the reaction SiH2I2* → SiH2I* + I* on Si-terminated NbSi2(10-12) precovered with 6.5 Br per nm², 1.53 nm² cell
functional: optB88-vdW//rev-vdW-DF2
remark: not checked against measurements; the surface itself rearranges; the layer rearranges into a higher form than its reference, and a lower one may exist
reaction energy with each species adsorbed separately: 0.34 eV

Rh_Si in the outermost plane of the mixed Mo/Si-terminated tetragonal MoSi<sub>2</sub>(110) surface
functional: rev-vdW-DF2
vertical position of Rh above the clean surface's outermost atoms: 0.24 angstrom
distance of Rh from the ideal lattice position: 0.24 angstrom
r(Rh–nearest Si): 2.60 angstrom
r(Rh–nearest Mo): 2.60 angstrom
Bader effective charge of Rh: -0.51 e
maximum host-atom displacement: 0.06 angstrom

reaction Sc(acac)3(g) + SiH4(g) → ScSi(s) + 9/4 CH3C(O)CHCCH2(g) + 15/4 CO(g) + 23/4 H2(g), acac: acetylacetonate
functional: rev-vdW-DF2
remark: this method missed its lab check, putting depositions too far uphill
ZPE-uncorrected reaction energy (electronic energies only): 14.67 eV
free energy of reaction, ΔG<sub>r</sub>, at 200 °C and a partial pressure of 1 bar for each gas: 6.46 eV
free energy of reaction, ΔG<sub>r</sub>, at 300 °C and a partial pressure of 1 bar for each gas: 5.02 eV
free energy of reaction, ΔG<sub>r</sub>, at 400 °C and a partial pressure of 1 bar for each gas: 3.57 eV

the aqueous oxidation of the Si-C bond of Si(OSiH3)(OH)2-CH3 (a cluster model of a low-k organosilicate) by H2O2, 3 further explicit waters, etchant at 1 mol/L, multistep oxidation
functional: ωB97M-V/C-PCM//B3LYP-D4
remark: this method missed its lab check; probably too high, as this functional overestimates saddles with a long O-O bond
Gibbs energy of the second transition state relative to the separated reactants (C-O forms, Si-C breaks and O-O breaks, 25 °C): 172.1 kJ/mol

GaN, N self-interstitial neighboring a Mn atom occupying a Ga lattice site, charge -1, Cs symmetry, local vibrational mode: the highest of 3, mainly a stretch of N-N
functional: r²SCAN
harmonic ¹⁴N → ¹⁵N isotope shift for the defect N atom: -17.7 cm^-1
change in harmonic vibrational wavenumber when one ¹⁴N lying 1.43 Å from the defect's nitrogen is replaced by ¹⁵N: -17.9 cm^-1

ordered Hf<sub>0.5</sub>Zr<sub>0.5</sub>O<sub>2</sub> (Pc), La atom occupying a Zr lattice site neighboring an Al atom occupying a Zr lattice site, polar orthorhombic phase, Hf and Zr in alternate (001) planes, charge -1, spin 1/2, about C1 symmetry, nucleus: Hf with 7 O at 2.05 to 2.30 Å, 2.14 Å from the atom with the most spin
functional: PBEsol on HSE06 geometries
remark: this charge is never the stable one; the isotropic part lacks core polarization
¹⁷⁷Hf isotropic hyperfine parameter a<sub>iso</sub>: 5.98 MHz
¹⁷⁷Hf dipolar HFC A<sub>dip</sub> (A∥ = A<sub>iso</sub> + 2A_dip): 3.31 MHz

Ga vacancy near the pseudomorphic In<sub>0.5</sub>Ga<sub>0.5</sub>As/InP(001) interface, 8.1 Å into the In0.5Ga0.5As from interface 1, at a site bonded to 4 As, Fermi level at the VBM of In0.5Ga0.5As, against α-Ga
functional: HISS
remark: one site in one model; a hybrid's energy for a metal is a doubtful reference; not checked against measurements
E<sub>form</sub>(q = -2): 5.15 eV
E<sub>form</sub>(q = -3): 5.84 eV

Ru<sub>2</sub>Al<sub>3</sub> (I4/mmm), B trapped at a vacancy of Ru
functional: RPBE on rescaled r²SCAN geometries
remark: not checked against measurements
log10 of the vacancy-to-host-atom ratio at which half of the boron is trapped at 100 °C: -15.5
log10 of the vacancy-to-host-atom ratio at which half of the boron is trapped at 400 °C: -8.9
log10 of the vacancy-to-host-atom ratio at which half of the boron is trapped at 800 °C: -5.8

cleavage of SiH<sub>2</sub>I<sub>2</sub>* into SiH<sub>2</sub>I* and I* on CoSi(100) with Co/Si termination and 1.9 preadsorbed EtCp per nm², simulation cell of 1.56 nm² in the surface plane
functional: r²SCAN+rVV10//rev-vdW-DF2
remark: not checked against measurements; it may split as it lands; the slab's lower magnetic state isn't used
reaction energy with each species adsorbed separately: -0.92 eV

CuInP<sub>2</sub>Se<sub>6</sub> (monolayer, CuInP<sub>2</sub>S<sub>6</sub>-type), biaxial strain ε = +2%, uniform polarization switching, fixed cell
functional: HSE06 on r²SCAN+rVV10 geometries
remark: not checked against measurements; not at this method's own saddle
uniform polarization reversal barrier: 155.46 meV per 10-atom cell

CuBr(110), top Cu atom (originally bonded to 3 Br) carrying 2 CO, 1.78 nm² cell
functional: r²SCAN+rVV10
remark: a state may be metastable; the whole slab distorted, so it may not be the real surface
q<sub>Bader</sub>(Cu): 0.56 e
Q<sub>Bader</sub>(ligands, total): -0.36 e
outward displacement Δz of the copper atom: 1.29 angstrom
minimum bond length of the Cu atom to the surface: 2.37 angstrom
remaining back-bond count of the Cu atom to the surface: 1

the aqueous cleavage of the Mo-N bond of MoO2(OH)-NHMoO2OH (a cluster model of the oxidised surface of a nitride of Mo) by HCl, 3 further explicit waters, etchant at 1 mol/L, its parts already together, a path on which the metal first binds the new group
functional: ωB97M-V/SMD//B3LYP-D4
remark: this method missed its lab check; the metal has fewer neighbors than in many solids, so may react far more easily than its film; the metal may hold too few waters; ωB97M-V's barriers on metals are below measured ones; forms with a further bridge, which can be much lower, were left out
gas-phase electronic energy term in the Gibbs free energy barrier ΔG‡ at 25 °C: -9.3 kJ/mol
continuum solvation contribution to ΔG‡ at 25 °C: 42.4 kJ/mol
zero-point component ΔE<sub>ZPE</sub> of the Gibbs activation energy at 25 °C: -8.1 kJ/mol
thermal enthalpy contribution to ΔG‡ at 25 °C: -2.8 kJ/mol
entropic contribution (−TΔS‡) to the Gibbs free energy of activation at 25 °C: 4.8 kJ/mol

clean Co(0001), surface Co atom (bonded to 9 Co, and to Hf of the adsorbate; 0.1 Å below the adsorbate-free surface's top heavy atom; one of 2 alike) beside intact adsorbed HfF4, surface coverage 1.19 nm⁻²
functional: PBEsol ΔSCF on r²SCAN+rVV10 geometries
remark: its lab check passed, but had no case like this; about the mean of a spin-split line
Co 2p3/2 relative binding energy (substrate line set to zero): -0.16 eV

(110) surface of NiF<sub>2</sub>, reaction Ni* + 2 F* + HNMe2(g) → Ni vacancy + NiF(NMe2)(g) + HF(g) at a top Ni atom (originally bonded to 5 F), lateral cell area of 1.20 nm²
functional: rev-vdW-DF2//r²SCAN+rVV10
remark: r2SCAN+rVV10 missed its lab check on which materials etch
ΔE<sub>rxn</sub> per atom removed (overall reaction): 4.06 eV

α-quartz SiO<sub>2</sub> (P3<sub>2</sub>21), Hf atom occupying a Si lattice site neighboring an As atom occupying a Si lattice site, charge 0, spin 1/2, about C1 symmetry, nucleus: O with 1 Si at 1.62 Å and 1 As at 1.79 Å, 1.79 Å from the atom with the most spin
functional: HSE06
remark: this charge is never the stable one
¹⁷O principal hyperfine coupling constant (smallest in magnitude): -103 MHz
intermediate-magnitude principal value of the ¹⁷O hyperfine tensor: -104 MHz
oxygen-17 hyperfine interaction tensor eigenvalue farthest from zero: -198 MHz
core-polarisation term of the isotropic ¹⁷O HFCC: 24.2 MHz

fluorinated monoclinic HfO2(-111), with 18.3 F per nm², ligand transfer F* + SiH4 → H* + SiH3F, which hands H to a top Hf atom (originally bonded to 5 F and 3 O), 1.31 nm² cell
functional: r²SCAN+rVV10
remark: the starting site has a lower form; the surface is metastable, as it has a lower form
ZPVE correction to the activation barrier from the adsorbed state: 0.05 eV
ZPE correction to the transition-state energy (vs. separated reactants): 0.10 eV
ZPE correction to the adsorption energy before reaction: 0.06 eV

Zn substituting for Cu at the Σ5 (310)[001] symmetric tilt grain boundary in fcc Cu, one Zn atom per 0.20 nm² of boundary, pulled along its normal at 0 K with the lateral lattice held, 40-site bicrystal 3.6 Å across at its narrowest with boundaries 12 Å apart, strain counted from the clean bicrystal's length
functional: r²SCAN
distance between the Cu-Zn neighbours that the load stretches most (at 0% strain): 2.92 Å
distance from the center of the largest void to the nearest nucleus at 0% strain: 2.0 angstrom

gas-phase abstraction Ti(N(CH3)2)2Cl2 + H → Ti(N(CH3)2)2Cl + HCl
functional: ωB97X-D3(BJ)
molar activation entropy from infinitely separated reactants along the doublet reaction path at 1 bar and 298 K: -88.9 J/(mol K)
ZPVE term in the enthalpy barrier for the doublet channel with respect to infinitely separated reactants: 1.2 kJ/mol

elementary step RuCl2(CO)3* → RuCl2(CO)2* + CO* over the Al termination of RuAl(100) covered by an additional 14.9 Al atoms per nm², 1.07 nm² cell
functional: harmonic transition-state theory on RPBE//rev-vdW-DF2
remark: it may split as it lands; the layer is metastable; only an estimate, as no saddle converged; may be too fast, as any rise to the separated fragments isn't counted; further bonds break past the saddle
log₁₀ of the forward rate constant k<sub>f</sub> (s⁻¹) at 200 °C: 5.4
log₁₀ of the forward rate constant k<sub>f</sub> (s⁻¹) at 300 °C: 6.7
log₁₀ of the forward rate constant k<sub>f</sub> (s⁻¹) at 400 °C: 7.7

bare rutile TiO2(110), ordered monolayer of the phosphonic acid C11H26NO3P (R-PO(OH)2 → RPO3H* + H*, R = 11-aminoundecyl, H* on a surface anion), 2.61 molecules per nm², 1 per cell
functional: r²SCAN+rVV10 on rev-vdW-DF2 geometries
remark: not checked against measurements; sensitive to the slab's thickness
grafting energy per molecule from the vapour onto the ungrafted surface (favourable when negative): -3.77 eV

CH<sub>3</sub>* → CH<sub>2</sub>* + H* on CH<sub>3</sub>-precovered Ru(10-15) (7.4 CH<sub>3</sub>/nm²), simulation cell of 1.35 nm² in the surface plane
functional: rev-vdW-DF2
d<sub>TS</sub>(C-H), breaking bond: 1.51 angstrom
abs(ν<sub>imag</sub>) at the TS, rigid slab: 954 cm^-1
transition-state net Bader charge of the adsorbate: -0.37 e
ZPE correction to E<sub>a</sub>,fwd: -0.13 eV

Ti<sub>36</sub>Si<sub>54</sub>O<sub>10</sub> as a non-crystalline solid, prepared by the melt-quenching technique
functional: PBEsol
remark: not fully relaxed; a learned potential made the glass
minimum O–O pair distance r<sub>min</sub>: 2.44 angstrom
shortest O–Ti distance: 1.88 angstrom
shortest O–Si distance: 1.71 angstrom
minimum Ti–Ti pair distance r<sub>min</sub>: 2.72 angstrom
shortest Ti–Si distance: 2.41 angstrom
minimum Si–Si pair distance r<sub>min</sub>: 2.26 angstrom

glassy Ga<sub>2</sub>O<sub>3</sub>, O atom (bonded to 3 Ga; 3.46 Å from the defect) at interstitial H (charge +1; as a hydroxyl; nearest metals Ga at 2.3 Å, Ga at 2.4 Å, Ga at 2.4 Å, Ga at 2.5 Å and Ga at 2.9 Å)
functional: HSE06 on r²SCAN geometries
remark: such values missed their lab check; a learned potential made the glass
NQCC C_Q for ¹⁷O: 7.07 MHz

HfSiO4 (I41/amd), B on Si's site next to N on O's site, charge +3, spin 1/2, about C1 symmetry, nucleus: O with 1 B at 1.41 Å and 2 Hf at 2.13 to 2.34 Å, 2.58 Å from the atom with the most spin
functional: r²SCAN on HSE06 geometries
electric quadrupole interaction constant eQV_zz/h of O-17: -4.30 MHz
spin density integrated over the atom's Voronoi cell: 0.013 electrons

In-Ga-Zn oxide (amorphous, 3:2:1 metal atomic ratio), Zn atom (bonded to 4 O; 2.47 Å from the defect) at interstitial H (charge -1; as a hydroxyl; nearest metals Zn at 2.2 Å, Zn at 2.4 Å, Zn at 2.5 Å, In at 3.0 Å and In at 3.1 Å)
functional: LAK on r²SCAN geometries
remark: such values missed their lab check; a learned potential made the glass; the structure isn't a minimum in HSE06; it may ionize in a larger cell; metals trap two of the electrons, and in HSE06 such forms are almost never as stable as charge +1
C_Q (e²qQ/h) of ⁶⁷Zn: 37.5 MHz

a-HfO<sub>2</sub>-coated a-InGa<sub>3</sub>Zn<sub>2</sub>O<sub>8</sub>, In atom (bonded to 5 O at 2.06 to 2.32 Å and 1 N at 2.30 Å; bonded to the added N; 2.0 Å into the amorphous InGa3Zn2O8 from the interface) at an O vacancy with added N (charge +3; spin moment 2 μB; 0.1 Å into the amorphous HfO2 from the interface) in a stack
functional: HSE06 ΔSCF
remark: atoms' shifts narrowly missed their lab check; one small model of the interface; the mean of any spin-split line; includes a wider rearrangement of the stack; atoms move off their sites
XPS binding-energy shift of In 3d from the same atom's defect-free value: 0.58 eV

clean (010)-oriented NiSi surface (Pnma convention, b shorter than a and c), N atom (bonded to 2 C and Hf, and to Si of the surface; one of 2 alike) of intact adsorbed Hf(NMe2)4, surface coverage 0.44 nm⁻²
functional: r²SCAN+rVV10
remark: the thin slab distorts; the surface is metastable, as it has a lower form; partly dissociated, with a bond stretched by over 18%
smallest bond length d(N–C): 1.47 angstrom
maximum bond distance r<sub>max</sub>(N–C): 1.48 angstrom
bonded N–Hf distance: 2.41 angstrom
N(adsorbate)-Si(surface) bond distance: 1.84 angstrom
height above the topmost non-hydrogen atom of the adsorbate-free surface: 1.9 angstrom

Ge(111) with a full layer of H, one on each top Ge atom, etch step (*Ge)3Ge(NH2) + HCl(g) → (*Ge)2GeCl(NH2) + *GeH (HCl breaking the Ge-Ge back bond), lateral cell area of 1.25 nm²
functional: RPBE//r²SCAN+rVV10
remark: not checked against measurements
reaction energy referenced to the separated reactants: 0.89 eV

In-Ga-Zn oxide (amorphous, 1:3:6 metal atomic ratio), O atom (bonded to 1 In, 2 Ga and 1 Zn; 2.86 Å from the defect) at interstitial H (charge -1; as a hydroxyl; nearest metals Ga at 2.5 Å, Zn at 2.7 Å, Ga at 2.8 Å, Zn at 2.9 Å and In at 2.9 Å)
functional: r²SCAN
remark: such values missed their lab check; a learned potential made the glass; metals trap two of the electrons, and in HSE06 such forms are almost never as stable as charge +1; includes a lasting rearrangement of the glass
NQCC C_Q for ¹⁷O: -1.41 MHz
quadrupolar asymmetry: 0.66

clean Ta(110), C atom (bonded to 3 H and Si, and to Ta of the surface) of intact adsorbed SiMe3(NHSiMe3), surface coverage 0.81 nm⁻²
functional: r²SCAN on r²SCAN+rVV10 geometries
Bader atomic charge q(C) in the electronic ground state: -0.81 e
C Bader charge (core-hole state, incl. hole charge): -1.52 e
Bader electrons gained by the adsorbate upon core-hole creation (overestimates the charge transfer): 0.49

dissociative attachment of a free electron to SeCl(NiPr<sub>2</sub>) (gas phase, products Se(NiPr<sub>2</sub>)⁻ and Cl)
functional: CCSD(T)//ωB97X-D3(BJ)
remark: not checked against measurements
thermochemical threshold E<sub>th</sub>(0 K): 1.13 eV

O on C's site near the interface of SiO2 on the polar faces of 4H-SiC, 4.2 Å into the 4H-SiC from interface 1, the Si face, (0001), of 4H-SiC against SiO2
functional: HISS
remark: one site in one model; the same calculation in HSE06 missed its lab check
thermodynamic transition level ε(+2/+1) relative to the 4H-SiC valence band maximum: 2.08 eV
thermodynamic transition level ε(+1/0) relative to the 4H-SiC valence band maximum: 2.72 eV